Simulation summary

methylated a-SiO2 representing SiOCH, with surface densities of 2.8 nm⁻² for Si-CH3 and 1.4 nm⁻² for OH, reaction C8H18O3P* + H2 → OctPO3H2 + H* at a full inhibitor layer of octylphosphonic acid (bound by OctPO3H2 + OH* → PC8H18O3* + H2O; 0.7 per nm²), 1.45 nm² cell, gas at 10 Pa by transition-state theory on rev-vdW-DF2//r2SCAN+rVV10 (remark: r2SCAN+rVV10 missed its lab check on layers' densities and losses; crowded by its periodic images; one patch of a glass that a learned potential made; the slab may have a lower form) -> Arrhenius activation energy of the reaction from the adsorbed state at 250 °C 1.47 eV, log10 of the first-order rate constant for reaction of the adsorbed species, in s⁻¹, at 250 °C -3.4, log k_b (base 10, backward reaction, s⁻¹) at 250 °C 8.6, log10 of the reaction probability at 250 °C -16.1